{"compound": "clean (111) surface of platinum", "system": "H2O adsorbed on a full inhibitor layer of pyridine (bound by pyridine → C5H4N* + ½ H2; 4.2 per nm²), 1.67 nm² of surface per supercell", "method": "r2SCAN+rVV10", "minimum H(molecule)–C(surface) distance [Å]": 2.27, "sum of the Bader net atomic charges over the adsorbed molecule [e]": -0.04}
{"compound": "bare W(110)", "system": "H2 adsorbed on a full inhibitor layer of ethanethiol (bound by EtSH → C2H5S* + ½ H2; 6.1 per nm²), 1.48 nm² cell", "method": "r2SCAN+rVV10", "minimum H(molecule)–C(surface) distance [Å]": 3.23, "sum of the Bader net atomic charges over the adsorbed molecule [e]": 0.00}
{"compound": "Mo native oxide, modeled as a-MoO₃ with 4.1 OH/nm²", "system": "H2 adsorbed on a full inhibitor layer of aniline (bound by aniline + OH* → C6H6N* + H2O; 2.7 per nm²), 1.46 nm² of surface per supercell", "method": "r2SCAN+rVV10", "remark": "one patch of a glass that a learned potential made", "minimum H(molecule)–C(surface) distance [Å]": 2.94, "sum of the Bader net atomic charges over the adsorbed molecule [e]": -0.01}